DFT results

* BeCdGeS₃O (P1): GGA-PBEsol direction-averaged optical dielectric constant 5.952, direction-averaged n(0) 2.440
* FrNa3I4 (Cmmm): GGA-PBEsol direction-averaged optical dielectric constant 3.372, direction-averaged n(0) 1.836
* Y4N2Br5Cl (Cm): r²SCAN direction-averaged optical dielectric constant 3.948, direction-averaged n(0) 1.987
* Hf₂ZrS₆ (Cm), +2% uniaxial strain along [100]: GGA-PBEsol (remark: doubtful) direction-averaged optical dielectric constant 11.03, direction-averaged n(0) 3.322
* matlockite-type BaFCl (P4/nmm), +1.2% shear strain between [001] and [110]: HLE16 direction-averaged optical dielectric constant 2.464, direction-averaged n(0) 1.570 [experiment: unstrained BaFCl (tetragonal, P4/nmm): refractive index = 1.64 (single value)]
* AlNbO₄ (F4̄3m): SOGGA11 direction-averaged optical dielectric constant 2.256, direction-averaged n(0) 1.502, optical anisotropy Δn (n_e − n_o) 0.000
* LaYO2H2 (P-4m2), 2 + 2 superlattice: r²SCAN direction-averaged optical dielectric constant 4.487, direction-averaged n(0) 2.118, optical anisotropy Δn (n_e − n_o) 0.006
* CsRbNaAlH₆ (F4̄3m), -1% biaxial strain in the (001) plane: HLE16 direction-averaged optical dielectric constant 2.913, direction-averaged n(0) 1.707, optical anisotropy Δn (n_e − n_o) 0.004